NbMoSe4 (space group P-6m2), In substituting for Mo, 1 in 4
functional: GFN1-xTB (tight binding)
remark: doubtful: it relaxed to a cell whose proportions differ from the given one's by over 8%
density of states N(E) averaged over approximately EF ± 0.4 eV: 0.877 states/eV per atom

tetragonal Bi2O2Te (space group I4/mmm)
functional: DFT (PBEsol)
density of states N(E) averaged over approximately EF ± 0.4 eV: 0.054 states/eV per atom